First-principles data

| Crystal | Case | Method | Remark | Isotropic component of the germanium-73 hyperfine tensor [MHz] | ⁷³Ge axial hyperfine parameter b (defined by A∥ = a + 2b) [MHz] |
|---|---|---|---|---|---|
| α-Ge | vacancy-F pair (Vac_Ge–F_i), at the measured lattice, charge -2, spin 1/2, about C1 symmetry, nucleus: Ge with 4 Ge at 2.46 to 2.52 Å, 2.52 Å from the atom with the most spin | DD-PBE0 on HSE06 geometries | probably depends on the cell's size; sensitive to the k-mesh; rough, as it's sensitive to the k-mesh; the isotropic part lacks core polarization | -19.6 | -2.47 |
| zinc-blende SiGe | Si vacancy defect, an ordered alloy, charge +1, spin 1/2, about C3v symmetry, nucleus: Ge with 4 Si at 2.40 to 2.41 Å, 4.0 Å from the atom with the most spin, mean of 3 alike | HSE06 hybrid DFT | sensitive to the k-mesh; the isotropic part lacks core polarization | -9.43 | -2.22 |